KCu9Si4 (I4/mcm), (001) surface by DFT-r2SCAN (remark: on (001), O next to Cu and K, H to Cu and Si) -> H2O dissociation barrier relative to the adsorbed molecule at the r2SCAN level 0.87 eV, H2O dissociation barrier starting from the gas-phase molecule at the r2SCAN level 0.36 eV, E_ads(dissociated H2O, adjacent fragments, r2SCAN) -0.09 eV, H2O dissociation TS energy (r2SCAN) 0.363 eV
MnGe2 (I4/mcm), (101) surface by DFT-r2SCAN (remark: on (101), O next to Mn, H to Ge and Mn) -> H2O dissociation barrier relative to the adsorbed molecule at the r2SCAN level 1.08 eV, H2O dissociation barrier starting from the gas-phase molecule at the r2SCAN level 0.57 eV, H2O dissociation TS energy (r2SCAN) 0.574 eV
LiIr4Al3 (No. 139), (1 0 0) facet by DFT-r2SCAN (remark: on (100), O next to Ir and Li, H to Ir) -> H2O dissociation barrier relative to the adsorbed molecule at the r2SCAN level 0.37 eV, H2O dissociation TS energy (r2SCAN) -0.211 eV
FeRhSb4 (No. 2), (0 0 1) facet by DFT-r2SCAN (remark: on (001), O next to Fe, H to Sb) -> H2O dissociation barrier relative to the adsorbed molecule at the r2SCAN level 1.13 eV, H2O dissociation barrier starting from the gas-phase molecule at the r2SCAN level 0.67 eV, E_ads(dissociated H2O, adjacent fragments, r2SCAN) 0.20 eV, H2O dissociation TS energy (r2SCAN) 0.667 eV
TaPd2Cu (Pmmn), (001) surface by DFT-r2SCAN (remark: on (001), O next to Ta, H to Pd and Ta) -> H2O dissociation barrier relative to the adsorbed molecule at the r2SCAN level 0.59 eV, E_ads(dissociated H2O, adjacent fragments, r2SCAN) -1.07 eV, H2O dissociation TS energy (r2SCAN) -0.13 eV
MgZr6N (No. 2), (1 2 -1) facet by DFT-r2SCAN (remark: on (12−1), next to Zr) -> H2O dissociation barrier relative to the adsorbed molecule at the r2SCAN level 0.21 eV, H2O dissociation TS energy (r2SCAN) -0.726 eV, E_ads(dissociated H2O, adjacent fragments, r2SCAN) -3.31 eV
GaSn2Bi (No. 122), (0 0 1) facet by DFT-r2SCAN (remark: on the GaBi side of (001), O next to Ga, H to Ga and Sn) -> H2O dissociation barrier relative to the adsorbed molecule at the r2SCAN level 1.08 eV, H2O dissociation barrier starting from the gas-phase molecule at the r2SCAN level 0.67 eV, E_ads(dissociated H2O, adjacent fragments, r2SCAN) -0.23 eV, H2O dissociation TS energy (r2SCAN) 0.667 eV
TaNb2Mo2 (No. 139), (0 0 1) facet by DFT-r2SCAN (remark: on (001), nearest to Nb) -> H2O dissociation barrier relative to the adsorbed molecule at the r2SCAN level 0.20 eV, H2O dissociation TS energy (r2SCAN) -0.533 eV
Ni5Ir4 (No. 139), (3 0 1) facet by DFT-r2SCAN (remark: on (301), next to Ir) -> H2O dissociation barrier relative to the adsorbed molecule at the r2SCAN level 0.72 eV, H2O dissociation barrier starting from the gas-phase molecule at the r2SCAN level 0.15 eV, H2O dissociation TS energy (r2SCAN) 0.152 eV
Ni7Si (No. 225), (1 1 1) facet by DFT-r2SCAN (remark: on the Ni side of (111), next to Ni) -> H2O dissociation barrier relative to the adsorbed molecule at the r2SCAN level 0.89 eV, H2O dissociation barrier starting from the gas-phase molecule at the r2SCAN level 0.49 eV, E_ads(dissociated H2O, adjacent fragments, r2SCAN) -0.75 eV, H2O dissociation TS energy (r2SCAN) 0.491 eV
Y5AsTe4 (I4/mmm), (001) surface by DFT-r2SCAN (remark: on the second side of (001), next to Y) -> H2O dissociation barrier relative to the adsorbed molecule at the r2SCAN level 1.57 eV, H2O dissociation barrier starting from the gas-phase molecule at the r2SCAN level 0.94 eV, E_ads(dissociated H2O, adjacent fragments, r2SCAN) -1.18 eV, H2O dissociation TS energy (r2SCAN) 0.936 eV
Cd2Sn2Sb3As (C2), (110) surface by DFT-r2SCAN (remark: on the Sb side of (110), nearest to Sb and Sn) -> H2O dissociation barrier relative to the adsorbed molecule at the r2SCAN level 0.97 eV, H2O dissociation barrier starting from the gas-phase molecule at the r2SCAN level 0.43 eV, E_ads(dissociated H2O, adjacent fragments, r2SCAN) 0.12 eV, H2O dissociation TS energy (r2SCAN) 0.427 eV
CsCl-type USb, (1 1 0) facet by DFT-r2SCAN (remark: on (110), nearest to Sb and U) -> H2O dissociation barrier relative to the adsorbed molecule at the r2SCAN level 0.76 eV, E_ads(dissociated H2O, adjacent fragments, r2SCAN) -0.63 eV, H2O dissociation TS energy (r2SCAN) -0.115 eV
TiTaC2 (No. 166), (10-14) facet by DFT-r2SCAN (remark: on (10−14), O next to Ta, H to C and Ta) -> H2O dissociation barrier relative to the adsorbed molecule at the r2SCAN level 0.50 eV, H2O dissociation TS energy (r2SCAN) -0.095 eV
MnAu4 (I4/m), (121) surface by DFT-r2SCAN (remark: on (121), O next to Mn, H to Au) -> H2O dissociation barrier relative to the adsorbed molecule at the r2SCAN level 1.19 eV, H2O dissociation barrier starting from the gas-phase molecule at the r2SCAN level 0.52 eV, E_ads(dissociated H2O, adjacent fragments, r2SCAN) 0.21 eV, H2O dissociation TS energy (r2SCAN) 0.517 eV
La4Te3S (No. 166), (01-18) facet by DFT-r2SCAN (remark: on (01−18), O next to La, H to S) -> H2O dissociation barrier relative to the adsorbed molecule at the r2SCAN level 0.76 eV, H2O dissociation barrier starting from the gas-phase molecule at the r2SCAN level 0.05 eV, H2O dissociation TS energy (r2SCAN) 0.054 eV
Mn5Ge (No. 65), (0 1 0) facet by DFT-r2SCAN (remark: on the Mn side of (010), nearest to Mn) -> H2O dissociation barrier relative to the adsorbed molecule at the r2SCAN level 0.38 eV, H2O dissociation TS energy (r2SCAN) -0.215 eV
MnFeB3 (No. 63), (1 3 1) facet by DFT-r2SCAN (remark: on (131), O next to Fe, H to B and Fe) -> H2O dissociation barrier relative to the adsorbed molecule at the r2SCAN level 1.00 eV, H2O dissociation barrier starting from the gas-phase molecule at the r2SCAN level 0.43 eV, H2O dissociation TS energy (r2SCAN) 0.434 eV
Nd2Hg7 (No. 164), (0001) facet by DFT-r2SCAN (remark: on (0001), O next to Nd, H to Hg and Nd) -> H2O dissociation barrier relative to the adsorbed molecule at the r2SCAN level 1.05 eV, H2O dissociation barrier starting from the gas-phase molecule at the r2SCAN level 0.66 eV, E_ads(dissociated H2O, adjacent fragments, r2SCAN) 0.06 eV, H2O dissociation TS energy (r2SCAN) 0.665 eV
Heusler CuAuZn2 (No. 225), (1 1 0) facet by DFT-r2SCAN (remark: on (110), O next to Cu and Zn, H to Au) -> H2O dissociation barrier relative to the adsorbed molecule at the r2SCAN level 0.99 eV, H2O dissociation barrier starting from the gas-phase molecule at the r2SCAN level 0.62 eV, H2O dissociation TS energy (r2SCAN) 0.619 eV
Ta2S3 (P21/m), (10-1) surface by DFT-r2SCAN (remark: on (10−1), O next to Ta, H to S) -> H2O dissociation barrier relative to the adsorbed molecule at the r2SCAN level 1.19 eV, H2O dissociation barrier starting from the gas-phase molecule at the r2SCAN level 0.37 eV, E_ads(dissociated H2O, adjacent fragments, r2SCAN) 0.17 eV, H2O dissociation TS energy (r2SCAN) 0.373 eV
IrGe (No. 62), (0 1 1) facet by DFT-r2SCAN (remark: on (011), O next to Ge, H to Ir) -> H2O dissociation barrier relative to the adsorbed molecule at the r2SCAN level 0.51 eV, H2O dissociation barrier starting from the gas-phase molecule at the r2SCAN level 0.10 eV, E_ads(dissociated H2O, adjacent fragments, r2SCAN) -0.90 eV, H2O dissociation TS energy (r2SCAN) 0.1 eV
Hf5Zr3N2 (C2/m), (20-1) surface by DFT-r2SCAN (remark: on (20−1), O nearest to Hf and Zr, H to Hf) -> H2O dissociation barrier relative to the adsorbed molecule at the r2SCAN level 0.14 eV
δ-AuSn (P63/mmc), (10-10) surface by DFT-r2SCAN (remark: on (10−10), O next to Sn, H to Au) -> H2O dissociation barrier relative to the adsorbed molecule at the r2SCAN level 1.09 eV, H2O dissociation barrier starting from the gas-phase molecule at the r2SCAN level 0.84 eV, E_ads(dissociated H2O, adjacent fragments, r2SCAN) 0.29 eV, H2O dissociation TS energy (r2SCAN) 0.843 eV